| Compound | System | Functional | Remark | Dissociation energy at 0 K [eV] |
|---|---|---|---|---|
| the gas-phase dissociation TeHEt⁺ → TeH⁺ + C2H5 | - | ωB97M-V//ωB97X-D3(BJ) | not checked against measurements | 2.95 |
| gas-phase decomposition of the HfCl3(OCH2CF3)⁻ anion to OCH2CF3⁻ and neutral HfCl3 | - | ωB97M-V//ωB97X-D3(BJ) | not checked against measurements | 3.87 |
| the gas-phase dissociation HfCl(NH2)2⁻ → HfCl(NH2) + NH2⁻ | - | ωB97M-V//ωB97X-D3(BJ) | not checked against measurements; the spin-orbit correction may lower a closed shell slightly too much | 4.24 |
| gas-phase dissociation CoCp(CNMe)⁻ → CoCp⁻ + CNMe | CNMe: methyl isocyanide | ωB97M-V//ωB97X-D3(BJ) | not checked against measurements; spin-contaminated; a structure keeps a stray imaginary mode | 1.64 |
| the gas-phase dissociation CH2NH2⁺ → NH2 + CH2⁺ | parent molecule: aminomethyl radical | ωB97M-V//ωB97X-D3(BJ) | not checked against measurements | 8.44 |
| the gas-phase dissociation SnClBr2⁻ → SnBr2⁻ + Cl | - | ωB97M-V//ωB97X-D3(BJ) | not checked against measurements | 4.26 |
| the gas-phase dissociation CHF2CF2⁺ → C2HF3 + F⁺ | parent molecule: 1,1,2,2-tetrafluoroethyl radical | ωB97M-V//ωB97X-D3(BJ) | not checked against measurements | 11.18 |
| gas-phase dissociation ZrPhCl3⁻ → ZrPhCl2⁻ + Cl | - | ωB97M-V//ωB97X-D3(BJ) | not checked against measurements; a ground state's spin is unsure | 5.27 |